orthorhombic BaSrZr2O6 (No. 38); PBEsol; lattice constant a 8.309 Å; lattice constant b 5.877 Å; cell length c 5.894 Å; density 5.808 g/cc; average nearest-neighbour interatomic distance 2.207 Å
GaBNP (P-6m2), +0.8% uniaxial strain along [11-20]; PBE+D3(BJ); lattice constant a 3.199 Å; cell length c 6.713 Å; density 3.485 g/cc; average nearest-neighbour interatomic distance 1.848 Å; shortest center-to-vertex distance in the P coordination polyhedron 1.847 Å; longest P–X distance (X = first-shell neighbor) 1.854 Å